DFT results

Within r2SCAN ΔSCF on r2SCAN+rVV10 geometries, a surface O atom (bonded to Si, and to O of the adsorbate; 2.5 Å below the adsorbate-free surface's top heavy atom) beside adsorbed atomic O on α-cristobalite SiO$_2$(101) slab with a surface F density of 4.9 atoms/nm² (adsorbed at a surface density of 0.61 × 10¹⁴ per cm²) (remark: its lab check passed, but had no case like this; a bond of the surface opens) is found to have an O 1s BE shift from the substrate line (initial-state part only) of 1.49 eV.